Calculated properties

rhombohedral SrMg2Pd (No. 160) by DFT (r2SCAN) -> calculated density 3.717 g/cm3, average nearest-neighbor distance 2.864 Å, lattice constant a 4.693 Å, c-axis lattice parameter 17.05 Å, average nearest-neighbor distance at the 7-coordinate Pd site 2.837 Å
rhombohedral NiCoO2 (No. 166) by DFT (r2SCAN) -> calculated density 6.598 g/cm3, average nearest-neighbor distance 1.829 Å, lattice constant a 2.790 Å, c-axis lattice parameter 16.75 Å, average nearest-neighbor distance at the 2-coordinate Ni site 1.810 Å
tetragonal Tl2AlH5 (No. 123) by DFT (r2SCAN) -> calculated density 5.825 g/cm3, average nearest-neighbor distance 2.004 Å, lattice constant a 5.862 Å, c-axis lattice parameter 3.656 Å, average nearest-neighbor distance at the 10-coordinate Tl site 2.814 Å
BiSbNb2O8 (Cm) by hybrid DFT (HSE06) -> calculated density 6.311 g/cm3, average nearest-neighbor distance 1.954 Å, lattice constant a 14.96 Å, b-axis length 3.902 Å, c-axis lattice parameter 5.810 Å, lattice parameter β (conventional cell) 90.97 degrees
monoclinic Ag3SnF7 (No. 8) by DFT (r2SCAN) -> calculated density 6.131 g/cm3, average nearest-neighbor distance 2.125 Å, lattice constant a 7.775 Å, b-axis length 7.464 Å, c-axis lattice parameter 6.201 Å, lattice parameter β (conventional cell) 120.0 degrees
NbSiP (P4/nmm) by DFT (r2SCAN) -> calculated density 5.537 g/cm3, average nearest-neighbor distance 2.553 Å, lattice constant a 3.429 Å, c-axis lattice parameter 7.753 Å, average nearest-neighbor distance at the 9-coordinate P site 2.773 Å
monoclinic Ga5N2PSbAs (No. 8) by DFT-PBEsol -> calculated density 5.671 g/cm3, average nearest-neighbor distance 2.150 Å, lattice constant a 19.83 Å, b-axis length 3.608 Å, c-axis lattice parameter 5.112 Å, lattice parameter β (conventional cell) 104.7 degrees
LuPd2Ge2 (I4/mmm) by DFT (r2SCAN) -> calculated density 9.958 g/cm3, average nearest-neighbor distance 2.587 Å, lattice constant a 4.188 Å, c-axis lattice parameter 10.14 Å, average nearest-neighbor distance at the 5-coordinate Ge site 2.466 Å
C15 NbCr2, -0.8% strain applied along the [001] axis by DFT (r2SCAN) -> calculated density 7.926 g/cm3, average nearest-neighbor distance 2.576 Å, shortest Nb–neighbor distance in the first coordination shell 2.849 Å, longest Nb bond length in the first coordination shell 2.992 Å, mean transverse normal strain 0.328 % [experiment: unstrained NbCr2 (Fd-3m): density 7.76 g/cm³]
orthorhombic SnGe3O8 (No. 71) by DFT (r2SCAN) -> calculated density 6.424 g/cm3, average nearest-neighbor distance 1.898 Å, lattice constant a 5.915 Å, b-axis length 6.322 Å, c-axis lattice parameter 6.424 Å, average bond length from Ge to its 6 closest atoms 1.907 Å
rhombohedral NbZrSnSe6 (No. 146) by r2SCAN+rVV10 -> calculated density 5.650 g/cm3, average nearest-neighbor distance 2.618 Å, lattice constant a 6.580 Å, c-axis lattice parameter 18.26 Å, average nearest-neighbor distance at the 6-coordinate Nb site 2.611 Å
orthorhombic SbNO (No. 24) by DFT (r2SCAN) -> calculated density 4.222 g/cm3, average nearest-neighbor distance 1.939 Å, lattice constant a 5.320 Å, b-axis length 5.840 Å, c-axis lattice parameter 7.686 Å, average nearest-neighbor distance at the 4-coordinate Sb site 1.939 Å